AlSb, Ge dopant on a Sb site (GeSb), 1-in-16 replacement by DFT-LDA (remark: doubtful: it includes the strain energy of another functional's geometry) => energy of substitution 0.8 eV
monoclinic In6GaP2As5 [No. 8] by DFT (PBEsol) => calculated electronic gap between occupied and empty levels 0.000 eV
orthorhombic PbSn4SeTe4 [No. 42] by DFT (PBE) (remark: doubtful: the k-mesh, or the interpolation on it, may be too coarse) => cell parameter a 6.318 Å, unit-cell parameter b 6.418 Å
Cs2GeCl6 [Fm-3m], neutral Ge vacancy, 36-atom cell, from the pure elements by DFT-LDA => E_form 7.3 eV